Computed values

zinkosite (ZnSO4), -3% biaxial strain in (100), no Poisson relaxation by PET-MAD-S 1.6 (machine-learned potential) -> energy relative to the unstrained structure 10.33 meV/atom, mean in-plane stress (negative in compression) -5.138 GPa
Cd5ZnS6 [R3], -3% biaxial strain in (0001), no Poisson relaxation by MACE-MPA-0 (machine-learned potential) -> energy relative to the unstrained structure 18.35 meV/atom, mean in-plane stress (negative in compression) -4.160 GPa
Ge5Sn3 [P3m1], -3% biaxial strain in (11-20), no Poisson relaxation by PET-OMat-S (machine-learned potential) -> energy relative to the unstrained structure 19.92 meV/atom, mean in-plane stress (negative in compression) -3.979 GPa
CdHgTe2 [P3m1], +2% biaxial strain in (0001), no Poisson relaxation by LDA -> energy relative to the unstrained structure 8.374 meV/atom, mean in-plane stress (negative in compression) 1.895 GPa
GaAl3Sb2As2 [Pm], +2% uniaxial strain along [010], other dimensions held by r²SCAN -> energy relative to the unstrained structure 3.630 meV/atom, tension-positive uniaxial stress 2.226 GPa
wurtzite GaAs [P63mc], +1% biaxial strain in the (10-10) plane by PBEsol+D3 -> energy relative to the unstrained structure 2.170 meV/atom, mean in-plane stress (negative in compression) 1.502 GPa
CoNiSi4 [P4/mmm], -3% (001) biaxial strain by SevenNet-0 (machine-learned potential) -> energy relative to the unstrained structure 3.755 meV/atom, mean in-plane stress (negative in compression) -1.661 GPa
IrPt3Si4 [Pm], +4.5% shear strain between [001] and [010] by CHGNet 0.3.0 (machine-learned potential) -> energy relative to the unstrained structure -3.565 meV/atom, tangential stress 0.381 GPa
GeBi2Sb2Te7 [P-3m1], [11-20] axis strained uniaxially by +3% by rev-vdW-DF2 -> energy relative to the unstrained structure 4.501 meV/atom, tension-positive uniaxial stress 1.499 GPa
SiGe3C4 [P-43m], -3% (111) biaxial strain by PBEsol -> energy relative to the unstrained structure 35.52 meV/atom, mean in-plane stress (negative in compression) -17.34 GPa
monoclinic CsHSO4, -1% (100) biaxial strain by PBE -> energy relative to the unstrained structure 0.436 meV/atom, mean in-plane stress (negative in compression) -0.195 GPa
MgHgZnTe3 [P3m1], -4.5% biaxial strain in (0001), no Poisson relaxation by MACE-MPA-0 (machine-learned potential) -> energy relative to the unstrained structure 43.54 meV/atom, mean in-plane stress (negative in compression) -5.091 GPa
SnSSe, sheet, biaxial strain ε∥ = +3% by PET-MAD-S 1.6 (machine-learned potential) -> energy relative to the unstrained structure 19.60 meV/atom, average in-plane stress σ2D (+ tensile, − compressive) 2.413 N/m
K2S3 [Cmc21], -1.5% biaxial strain in the (001) plane by PET-OMAD-S (machine-learned potential) -> energy relative to the unstrained structure 1.700 meV/atom, mean in-plane stress (negative in compression) -0.689 GPa
La2TaSbO8 [Cm], +1% biaxial strain in the (010) plane by PBEsol -> energy relative to the unstrained structure 1.855 meV/atom, mean in-plane stress (negative in compression) 2.152 GPa
Sc6InN7 [R-3m], +1.5% biaxial strain in the (0001) plane by MACE-MPA-0 (machine-learned potential) -> energy relative to the unstrained structure 7.319 meV/atom, mean in-plane stress (negative in compression) 6.501 GPa
NaH6TeO6F [R3], [0001] axis strained uniaxially by -0.8% by PBE -> energy relative to the unstrained structure 0.145 meV/atom, tension-positive uniaxial stress -0.427 GPa
TiTaMo4 [Amm2], [001] axis strained uniaxially by +2.4% by EAM (force field) -> energy relative to the unstrained structure 7.507 meV/atom, tension-positive uniaxial stress 6.200 GPa
Au3CuNi2Sn2 [Amm2], [100] axis strained uniaxially by -3.6% by PET-OMat-S (machine-learned potential) -> energy relative to the unstrained structure 5.194 meV/atom, tension-positive uniaxial stress -2.588 GPa
Al2AsN [P4/mmm], [100] axis strained uniaxially by -3% by PET-MAD-S 1.6 (machine-learned potential) -> energy relative to the unstrained structure 10.40 meV/atom, tension-positive uniaxial stress -8.188 GPa
Ti3Al [P63/mmc], +2.4% shear strain between [0001] and [1-100] by PET-MAD-S 1.6 (machine-learned potential) -> energy relative to the unstrained structure 1.805 meV/atom, tangential stress 1.442 GPa
BaZn2Sn2 [P4/nmm], -1% biaxial strain in the (001) plane by PET-OMat-S (machine-learned potential) -> energy relative to the unstrained structure 0.808 meV/atom, mean in-plane stress (negative in compression) -0.491 GPa
GeSi5 [P3m1], [0001] axis strained uniaxially by +2% by Tersoff (force field) -> energy relative to the unstrained structure 4.153 meV/atom, tension-positive uniaxial stress 3.257 GPa
SrIn2P2 [P6_3/mmc], [0001] axis strained uniaxially by +3% by MACE-MPA-0 (machine-learned potential) -> energy relative to the unstrained structure 6.033 meV/atom, tension-positive uniaxial stress 2.431 GPa